DFT results

Within r2SCAN+rVV10, InGaTe [P21/m] is found to have a G-modulus of 17 GPa and a Young's modulus (Y) of 44 GPa. Sc<sub>4</sub>TeS<sub>2</sub> [Cmcm] was studied in PBEsol, where its G-modulus equals 34 GPa and its Young's modulus (Y) equals 92 GPa. WC-type hafnium monosulfide was studied in r2SCAN, where its G-modulus equals 101 GPa and its Young's modulus (Y) equals 251 GPa. Sn<sub>3</sub>Au<sub>8</sub> [C2/m] was studied in r2SCAN+rVV10, where its G-modulus equals 13 GPa and its Young's modulus (Y) equals 36 GPa. NaCd3O4 [Cmmm] was studied in r2SCAN, where its G-modulus equals 43 GPa and its Young's modulus (Y) equals 115 GPa. Within r2SCAN, NiGe<sub>53</sub> [F-43m] is found to have a G-modulus of 48 GPa and a Young's modulus (Y) of 118 GPa. Within r2SCAN, ReSi (rhenium monosilicide) [P4/nmm] is found to have a G-modulus of 181 GPa and a Young's modulus (Y) of 448 GPa. Within PBEsol, Ag<sub>16</sub>Y<sub>15</sub>SbSe<sub>32</sub> [P1] is found to have a G-modulus of 25 GPa and a Young's modulus (Y) of 65 GPa. Mo<sub>2</sub>TeSe<sub>3</sub> [P2<sub>1</sub>/m] was studied in r2SCAN+rVV10, where its G-modulus equals 32 GPa and its Young's modulus (Y) equals 78 GPa. Within r2SCAN, Sn<sub>3</sub>Sr<sub>9</sub>N<sub>2</sub> [P-3m1] is found to have a G-modulus of 24 GPa and a Young's modulus (Y) of 59 GPa. (H3O)4HfRuF12 [P-1] was studied in r2SCAN+rVV10, where its G-modulus equals 10 GPa and its Young's modulus (Y) equals 24 GPa. RuCoSrO<sub>5</sub> [P2<sub>1</sub>/c] was studied in r2SCAN+U, where its G-modulus equals 50 GPa and its Young's modulus (Y) equals 126 GPa. Hg<sub>3</sub>GeO<sub>4</sub> [P1] was studied in r2SCAN, where its G-modulus equals 15 GPa and its Young's modulus (Y) equals 39 GPa. InSc<sub>3</sub>Na<sub>4</sub>Si<sub>8</sub>O<sub>24</sub> [P2] was studied in r2SCAN, where its G-modulus equals 62 GPa and its Young's modulus (Y) equals 157 GPa. Within r2SCAN+rVV10, InSbTe<sub>4</sub> [C2/m] is found to have a G-modulus of 13 GPa and a Young's modulus (Y) of 36 GPa. BiAg<sub>2</sub>O<sub>3</sub> [Pnn2] was studied in r2SCAN, where its G-modulus equals 13 GPa and its Young's modulus (Y) equals 37 GPa. Ni<sub>4</sub>LiO<sub>5</sub> [C2/m] was studied in r2SCAN, where its G-modulus equals 97 GPa and its Young's modulus (Y) equals 248 GPa. LiAuAl [P-6m2] was studied in r2SCAN, where its G-modulus equals 22 GPa and its Young's modulus (Y) equals 59 GPa. L12 yttrium trialuminide [Pm-3m] was studied in r2SCAN, where its G-modulus equals 70 GPa and its Young's modulus (Y) equals 165 GPa. Within r2SCAN, Ga<sub>5</sub>Rh<sub>6</sub>Fe [Cmmm] is found to have a G-modulus of 84 GPa and a Young's modulus (Y) of 222 GPa. Within r2SCAN, Bi<sub>2</sub>CoHf<sub>6</sub> [P-62m] is found to have a G-modulus of 67 GPa and a Young's modulus (Y) of 169 GPa. Within r2SCAN, β-manganese monoboride is found to have a G-modulus of 194 GPa and a Young's modulus (Y) of 471 GPa. Ga<sub>3</sub>Fe<sub>2</sub>Mn<sub>4</sub> [I4/mmm] was studied in r2SCAN, where its G-modulus equals 44 GPa and its Young's modulus (Y) equals 115 GPa. Within r2SCAN, Ni<sub>7</sub>Fe<sub>2</sub>Ho<sub>3</sub> [R-3m] is found to have a G-modulus of 64 GPa and a Young's modulus (Y) of 165 GPa. HfSr<sub>2</sub>O<sub>4</sub> [P4<sub>2</sub>/ncm] was studied in r2SCAN, where its G-modulus equals 64 GPa and its Young's modulus (Y) equals 165 GPa. La10Pb3Sb3 [P-62m] was studied in r2SCAN+rVV10, where its G-modulus equals 29 GPa and its Young's modulus (Y) equals 73 GPa. La3AsO [Pm-3m] was studied in r2SCAN+rVV10, where its G-modulus equals 31 GPa and its Young's modulus (Y) equals 84 GPa. Within r2SCAN, Hf<sub>3</sub>Y [Pm-3m] is found to have a G-modulus of 37 GPa and a Young's modulus (Y) of 97 GPa. Within r2SCAN, Ta<sub>3</sub>YC<sub>4</sub> [Cmmm] is found to have a G-modulus of 205 GPa and a Young's modulus (Y) of 493 GPa. V<sub>2</sub>O<sub>3</sub> (vanadium(III) oxide) [Ibca] was studied in r2SCAN+U, where its G-modulus equals 87 GPa and its Young's modulus (Y) equals 229 GPa. Measurements on V2O3 (α-Al2O3 type (trigonal), R-3c) find a shear modulus of 81.2 GPa (single crystal, 298 K, Hill average, ultrasonic pulse). Within r2SCAN, MoMn8Ni9Al18 [C2/m] is found to have a G-modulus of 80 GPa and a Young's modulus (Y) of 200 GPa. Within r2SCAN, IrMg<sub>3</sub>O<sub>6</sub> [R3] is found to have a G-modulus of 82 GPa and a Young's modulus (Y) of 210 GPa.